First-principles data

r2SCAN ΔSCF on r2SCAN+rVV10 geometries predicts that a surface Co atom (bonded to H and 9 Co; level with the adsorbate-free surface's top heavy atom; one of 6 alike) beside the adsorbed product of the step SiH2* → SiH* + H* (earlier: SiH4 dissociates at its bond to H, then the fragment gives H to the face) on clean Co(0001) surface (surface coverage 1.19 nm⁻²) (remark: its lab check passed, but had no case like this; the product may have lower forms; about the mean of a spin-split line) has a XPS chemical shift of Co 2p3/2 from the substrate component of -0.01 eV, an initial-state contribution to the substrate-referenced cobalt 2p3/2 binding-energy shift of -0.02 eV and a screening component of the substrate-referenced cobalt 2p3/2 binding-energy shift of 0.01 eV.